r2SCAN+SOC gives a neutral F_i center in Hg1 Te4 Zn3 in No. 25 (simulation box of 32 atoms) a calculated widest gap near the Fermi level of 0.886 eV and a calculated gap between filled and empty levels of 0.000 eV.
sX-LDA predicts that a two-dimensional crystal of gold monoiodide (AuI) in No. 12 (1L) has a calculated band gap of 2.83 eV.